First-principles data

trigonal Ba2Bi2Se5 (P-3m1), neutral Ba monovacancy (VBa), 36-atom cell by HSE06+D3(BJ) => calculated max. energy gap near E_F 1.106 eV, calculated E_LUMO − E_HOMO 0.100 eV
orthorhombic V13Pd3 (Amm2), neutral vanadium monovacancy (v_V) (site 4 of 7), 32-atom cell, V-rich by HSE06 (remark: doubtful: it includes the strain energy of another functional's geometry) => ΔE_f 3.13 eV